Calculated properties

amorphous InGaZnO4 bearing 6.9 OH groups per square nanometer, Zn atom (bonded to 2 C, and to O of the surface) of intact adsorbed ZnMe2, θ = 0.86 nm⁻² by PBEsol ΔSCF on r²SCAN+rVV10 geometries (remark: its lab check passed, but had no case like this; one small patch, and a learned potential made the glass; the surface is metastable, as it has a lower form) -> core-level Zn 2p3/2 binding-energy shift (relative to the substrate's own line) 0.64 eV
beta-Si3N4, vacant Si site (Va_{Si}), total magnetic moment 2 μB for q = 0 and 1 μB for q = -1 by HSE (remark: such values missed their lab check) -> relaxation energy (charge 0, from the geometry of charge -1) 0.79 eV, Huang Rhys factor (charge 0, from the geometry of charge -1) 9.9, effective phonon energy (charge 0, along the 0/-1 configuration coordinate) 70 meV, relaxation energy (charge -1, from the geometry of charge 0) 0.83 eV, Huang Rhys factor (charge -1, from the geometry of charge 0) 9.7, effective phonon energy (charge -1, along the 0/-1 configuration coordinate) 76 meV
the reaction Mo(Cp)* → Mo(cyclo[CCHCHCHCH])* + H* on Mo/N-terminated β-Mo2N(001) by optB88-vdW//rev-vdW-DF2 (remark: this method puts whole depositions too far uphill) -> reaction energy (each species adsorbed separately) 0.16 eV
gaseous ZrF2(NMe2)2⁺, doublet, cation of: bis(dimethylamido)difluorozirconium by ωB97X-D3(BJ) -> lowest Hirshfeld spin population on one dimethylamido ligand 0.15, highest Hirshfeld spin population on one dimethylamido ligand 0.89